Computed values

nitrogen incorporated interstitially at the boundary between (101) twins in the C54 phase of TiSi2 (solute loading 1.24 atoms nm⁻², a the shortest axis, c the longest) was studied in r²SCAN (remark: not checked against measurements), where its segregation energy at the most favourable site relative to the corresponding bulk TiSi2 site, negative if bound equals -0.46 eV.